DFT results

Formula	Symmetry	Case	Method	Remark	Result
Ag4GeSb3Te8	R-3m	Se substituting for Te (next to 3 Ag and 3 Sb), 12.5% Se	OFR2	-	near-Fermi-level density of states (DOS, window half-width ≈ 0.4 eV) 0.288 states/eV per atom
tetragonal Bi1 Ga2 Ge1	I4̄2d	neutral Arᵢ, 32-atom host supercell	HISS	-	near-Fermi-level density of states (DOS, window half-width ≈ 0.4 eV) 0.262 states/eV per atom
rhombohedral Al5 Mn2	R3̄m	neutral V_Al (14-fold site), 28-atom host supercell	r²SCAN	-	near-Fermi-level density of states (DOS, window half-width ≈ 0.4 eV) 0.629 states/eV per atom
orthorhombic Cs1 Ga1 P1	Immm	Si_P, 1 in every 10 substituted	HSE03	-	near-Fermi-level density of states (DOS, window half-width ≈ 0.4 eV) 0.193 states/eV per atom
orthorhombic C1 Si1 Ti1 V1	Pmm2	neutral v_Ti (4-fold site), 32-atom host supercell	HSE06	-	near-Fermi-level density of states (DOS, window half-width ≈ 0.4 eV) 0.412 states/eV per atom
monoclinic Al4 Co1 Pt2	C2/m	-	PBEsol	-	near-Fermi-level density of states (DOS, window half-width ≈ 0.4 eV) 0.245 states/eV per atom
TaVCo	P4/nbm	-	TM	-	near-Fermi-level density of states (DOS, window half-width ≈ 0.4 eV) 1.081 states/eV per atom
hexagonal Ge1 N2 Ti3	P6₃/mmc	-	HSE12s	-	near-Fermi-level density of states (DOS, window half-width ≈ 0.4 eV) 0.353 states/eV per atom
WAl3	Pmm2	neutral W-on-Al antisite (site 2 of 3), 32-atom cell	HSE06	-	near-Fermi-level density of states (DOS, window half-width ≈ 0.4 eV) 0.283 states/eV per atom
rhombohedral Ag1 In1 Se2	R3̄m	Cl_Se, 1 in every 26 substituted	HSE06	-	near-Fermi-level density of states (DOS, window half-width ≈ 0.4 eV) 0.071 states/eV per atom
triclinic ordered Ge₂.₅Si₂.₅C	P1	Ga_Si (site 5 of 5), 1 in every 10 substituted	r²SCAN	-	near-Fermi-level density of states (DOS, window half-width ≈ 0.4 eV) 0.116 states/eV per atom
Sc4InN3	P63/mmc	-	MS1	-	near-Fermi-level density of states (DOS, window half-width ≈ 0.4 eV) 0.240 states/eV per atom
C11b Cr₂Al	-	Be_Al, 20% Be-doped	OFR2	-	near-Fermi-level density of states (DOS, window half-width ≈ 0.4 eV) 0.745 states/eV per atom
tetragonal Ga1 La3 Zn2	P4/mmm	-	MGGAC	-	near-Fermi-level density of states (DOS, window half-width ≈ 0.4 eV) 0.873 states/eV per atom
rhombohedral Ca3 Ni7 Si2	R3̄m	-	HSEsol	-	near-Fermi-level density of states (DOS, window half-width ≈ 0.4 eV) 0.351 states/eV per atom
cubic Al2 Pd1	Fm3̄m	Ag_Pd, 1 in every 8 substituted	PBEsol	-	near-Fermi-level density of states (DOS, window half-width ≈ 0.4 eV) 0.386 states/eV per atom
monoclinic ordered Sn₀.₃₇₅Si₀.₁₂₅Ge₀.₅	Cm	neutral V_Ge (site 1 of 8), 48-atom host supercell	HSE06	doubtful: a label or description may not fit the structure that was computed	near-Fermi-level density of states (DOS, window half-width ≈ 0.4 eV) 0.131 states/eV per atom
Ba2Mg4Sn3Sb	P-4m2	neutral Ar interstitial, 30-atom cell	r²SCAN	doubtful	near-Fermi-level density of states (DOS, window half-width ≈ 0.4 eV) 0.226 states/eV per atom
TaRuPd2	P4/mmm	Zr substituting for Ta, 1 in 8	optB88-vdW	-	near-Fermi-level density of states (DOS, window half-width ≈ 0.4 eV) 0.705 states/eV per atom
inverse Heusler Mn₂CoGa	-	In_Mn (next to 4 Co and 4 Mn), 1 in every 16 substituted	r²SCAN	-	near-Fermi-level density of states (DOS, window half-width ≈ 0.4 eV) 0.455 states/eV per atom; spin polarization near E_F -6.13 %; total spin magnetic moment of the cell 61.04 μB; largest on-site spin moment 3.690 μB
rhombohedral Cu2 Ir1 Ni1 Sc4	R3̄m	neutral V_Cu, 32-atom host supercell	PBEsol	-	near-Fermi-level density of states (DOS, window half-width ≈ 0.4 eV) 0.702 states/eV per atom
Ti3Mo2Cu	P4/mmm	neutral Cu-on-Mo antisite, 24-atom cell	MS0	-	near-Fermi-level density of states (DOS, window half-width ≈ 0.4 eV) 1.013 states/eV per atom
orthorhombic Bi1 In1 Zr4	Cmmm	-	r²SCAN	-	near-Fermi-level density of states (DOS, window half-width ≈ 0.4 eV) 0.760 states/eV per atom
tetragonal Ge3 Mg1 Rh4 Sr2	P4̄m2	-	PBEsol	-	near-Fermi-level density of states (DOS, window half-width ≈ 0.4 eV) 0.428 states/eV per atom